Simulation summary

- gaseous Fe(iPr-amd)⁻, quintet, anion of: (N,N'-diisopropylacetamidinato)iron: ωB97X-D3(BJ) minimum Fe–N distance between central atom and ligand 2.172 Å, longest Fe–N distance from the central atom to a ligand 2.180 Å, angle between two Fe–N bonds 61 °
- gaseous Fe(iPr-amd)3, iPr-amd: N,N'-diisopropylacetamidinato: PBE0-D3(BJ) (remark: a ground state's spin is unsure) r_min(Fe–N), centre to ligand 2.088 Å, largest Fe-N separation between central Fe and a ligand N 2.132 Å, IAO charge on the central Fe 1.71 e, Bader charge of the central Fe atom 1.80 e